Simulation summary

[HSE06] diamond (carbon), H-vacancy pair (H(i)–v(C)), charge -2, spin 1/2, about Cs symmetry, nucleus: C with 4 C at 1.54 to 1.56 Å, 2.45 Å from the atom with the most spin, mean of 2 alike: ¹³C isotropic hyperfine parameter a_iso = 25.4 MHz, anisotropic ¹³C HFC A_aniso (A∥ = A_iso + 2A_aniso) = 3.15 MHz, local spin population from Voronoi analysis = 0.025 electrons, l = 0 projected spin population in the atom's PAW sphere = 0.004 electrons, atomic p spin population ρ_p (PAW sphere) = 0.015 electrons
[PBEsol on HSE06 geometries] 4H-silicon carbide, Si-site Cr, 4H polytype, charge 0, spin 1, on the quasi-cubic site of Si, about C3v symmetry, nucleus: C with 3 Si at 1.87 to 1.88 Å and 1 Cr at 1.94 Å, 1.94 Å from the atom with the most spin, mean of 3 alike: ¹³C isotropic hyperfine parameter a_iso = -14.9 MHz, anisotropic ¹³C HFC A_aniso (A∥ = A_iso + 2A_aniso) = -0.47 MHz, local spin population from Voronoi analysis = -0.025 electrons